Calculated properties

r2SCAN meta-GGA predicts that CoSeS [No. 31] (FM state) has an electronic density of states near the Fermi level (within about 0.4 eV) of 0.356 states/eV per atom, a spin polarization near the Fermi level of 74.93 % and a max. atomic spin moment ms of 0.998 μB.
DFT (PBEsol) gives Pd₆Au₅In [No. 10] a B0 of 180 GPa.
r2SCAN meta-GGA predicts that ScNiAl2 [Cmcm] (+3.6% uniaxial strain along [100], other dimensions held) has a mean nearest-neighbor separation of 2.470 Å, a shortest Ni–neighbor distance in the first coordination shell of 2.423 Å and a first-shell Ni bond distance (max.) of 2.980 Å.
r2SCAN meta-GGA predicts that cinnabar CdTe [No. 152] (+3% shear, axes [112̄0] and [11̄00]) has an E(ε) − E(0) of 1.618 meV atom⁻¹ and a shear stress component of 0.546 GPa.